According to hybrid DFT (HSE06), a silicon dangling bond with three oxygen back bonds near the interface between SiO2 and Si(001) (model 2) (2.6 Å inside amorphous SiO2 from interface 1, E_F set at E_V of Si, exchange with H2 molecules) (remark: one site in one model; not checked against measurements) has a formation energy of the defect in charge state 0 relative to the same site passivated by hydrogen of 1.98 eV and a formation energy of the defect in charge state -1 relative to the same site passivated by hydrogen of 3.48 eV.